DFT results

* an extra Br atom in amorphous WSi2, in one cell, at the most stable site, with nearby atoms W 2.48, W 2.52, Si 2.81, Si 2.81 Å away: r2SCAN (remark: a most stable site has a host atom moved to another place, and a lower one may have been missed; a learned potential made the glass) vibrational frequency ν<sub>min</sub> of Br (lowest of 3 modes, fixed host) 115 1/cm, Br vibrational frequency (host atoms fixed, middle of three modes) 207 1/cm, Br vibrational frequency (frozen host, highest of three modes) 232 1/cm